First-principles data

Q: What does CCSD(T)//ωB97X-D3(BJ) give for the gas-phase oxidative addition RhCl(CO)2 + HBr → RhHBrCl(CO)2 (remark: the same calculation in ωB97M-V missed its lab check on transition metals' reaction enthalpies)?
A: The ΔH_rxn at 298 K is -54.3 kJ mol⁻¹.

Q: What does transition-state theory on PBEsol with r2SCAN+rVV10's prefactor give for an iridium adatom on platinum (111) (remark: the same calculation in r2SCAN+rVV10 missed its lab check on barriers)?
A: The surface-diffusion hop rate per path, lowest-barrier direction, 25 °C is 2.4e+06 s⁻¹, the surface-diffusion hop rate per path, lowest-barrier direction, 100 °C is 4.1e+07 s⁻¹, the surface-diffusion hop rate per path, lowest-barrier direction, 250 °C is 1e+09 s⁻¹ and the surface-diffusion hop rate per path, lowest-barrier direction, 400 °C is 6.1e+09 s⁻¹.